Compound & Space group & Case & Functional & Remark & Result \\
\hline
In2Ga2S3Se3 & C2 & - & r²SCAN+D4 & - & calculated energy gap between occupied and unoccupied states 0.176 eV \\
Ba$_{3}$ZrFe$_{2}$O$_{9}$ & #164 & S substitutional on O ($\mathrm{S_{O}}$) (next to 2 Fe), 11.1% S substitution & r2SCAN & doubtful: the moment doesn't fit the electron count, so bands are partly filled on this k-mesh & calculated energy gap between occupied and unoccupied states 0.000 eV \\
Ba$_{3}$SnO & #74 & - & HSE06 & - & calculated energy gap between occupied and unoccupied states 0.000 eV \\
sulphotsumoite (Bi$_{3}$Te$_{2}$S) & - & Se substitutional on Te ($\mathrm{Se_{Te}}$) (3-fold site), 1 out of 16 & rVV10 & - & calculated energy gap between occupied and unoccupied states 0.000 eV \\
VWMoMn & F-43m & Ti substituting for V, 1 in 8 & r2SCAN & doubtful: the moment doesn't fit the electron count, so bands are partly filled on this k-mesh & calculated energy gap between occupied and unoccupied states 0.000 eV \\
Ni$_{5}$SiSe$_{2}$ & - & freestanding sheet & HSE12 & - & calculated energy gap between occupied and unoccupied states 0.000 eV \\
YAlO$_{3}$ perovskite & - & Ti substitutional on Al ($\mathrm{Ti_{Al}}$), 1 out of 8 & HISS & - & calculated energy gap between occupied and unoccupied states 4.169 eV; cell spin magnetic moment 1 μ_B; largest local spin magnetic moment μ$_{spin}$ 0.740 μ_B \\
In2BiSbTe4 & P2/m & - & HSE06 & - & calculated energy gap between occupied and unoccupied states 0.000 eV \\
MgMoN2 & P63/mmc & Sc substituting for Mg, 25% Sc & optPBE-vdW & - & calculated energy gap between occupied and unoccupied states 0.000 eV \\
In$_{3}$Ga$_{3}$P$_{4}$As$_{2}$ & #1 & Sn substitutional on As ($\mathrm{Sn_{As}}$) (site 1 of 2), 1 out of 6 & HSE06 & - & calculated energy gap between occupied and unoccupied states 0.000 eV \\
Na$_{3}$InP$_{2}$O$_{8}$ & #12 & Si substitutional on P ($\mathrm{Si_{P}}$), 1 out of 8 & r²SCAN0 & - & calculated energy gap between occupied and unoccupied states 3.557 eV; cell spin magnetic moment 1 μ_B; largest local spin magnetic moment μ$_{spin}$ 0.737 μ_B \\
Ba2H3Br & P-3m1 & Se substituting for Br, 1 in 9 & EV93 & - & calculated energy gap between occupied and unoccupied states 0.000 eV \\
HgZn2S3 & R3m & Cu substituting for Zn (site 1 of 2), 1 in 8 & HSE06 & - & calculated energy gap between occupied and unoccupied states 0.000 eV \\
Hg$_{2}$Zn$_{2}$STe$_{3}$ & #8 & neutral antisite Te on the Hg sublattice ($\mathrm{Te_{Hg}}$) (next to 2 S and 2 Te), supercell of 32 atoms & r²SCAN+D3(BJ)-ATM & - & calculated energy gap between occupied and unoccupied states 0.000 eV \\
Rb$_{2}$AgCoCl$_{6}$ & #225 & neutral missing Ag atom ($\mathrm{v_{Ag}}$), supercell of 40 atoms & r²SCAN+rVV10 & doubtful: the moment doesn't fit the electron count, so bands are partly filled on this k-mesh & calculated energy gap between occupied and unoccupied states 0.000 eV \\
Ga$_{2}$Al$_{2}$AsSb$_{3}$ & #6 & S substitutional on As ($\mathrm{S_{As}}$) (next to 1 Al and 3 Ga), 1 out of 4 & rev-vdW-DF2 & - & calculated energy gap between occupied and unoccupied states 0.000 eV \\
1T-PtS2 & P-3m1 & Fe substituting for Pt, 11.1% Fe & LDA & doubtful: the moment doesn't fit the electron count, so bands are partly filled on this k-mesh & calculated energy gap between occupied and unoccupied states 0.000 eV \\
Al4P3As & Pmm2 & neutral As vacancy, 32-atom cell & DD-r²SCANH & - & calculated energy gap between occupied and unoccupied states 0.825 eV; cell spin magnetic moment 1 μ_B; largest local spin magnetic moment μ$_{spin}$ 0.078 μ_B \\
In8As5Sb3 & Pm & Ga substituting for In (site 8 of 8), 1 in 16 & PBEsol & - & calculated energy gap between occupied and unoccupied states 0.000 eV \\
pyrite-type PbO2 & Pa-3 & - & sX-LDA & - & calculated energy gap between occupied and unoccupied states 0.000 eV \\
ordered Hf$_{0.25}$Ti$_{0.75}$O$_{2}$ & #71 & N substitutional on O ($\mathrm{N_{O}}$) (site 2 of 3), 1 out of 32 & optB88-vdW & - & calculated energy gap between occupied and unoccupied states 0.870 eV \\
orthorhombic CaZrO3 & Pnma & C substituting for O (3-fold site), 1 in 24 & PBEsol & - & calculated energy gap between occupied and unoccupied states 0.273 eV \\
chalcopyrite ZnSiP2 & I-42d & Ru substituting for Zn, 10% Ru & DD-RSH-CAM & - & calculated energy gap between occupied and unoccupied states 1.056 eV; cell spin magnetic moment 2 μ_B; largest local spin magnetic moment μ$_{spin}$ 1.179 μ_B \\
Sn7Si9 & Cm & Al substituting for Si (site 3 of 9), 1 in 27 & PBEsol & - & calculated energy gap between occupied and unoccupied states 0.000 eV \\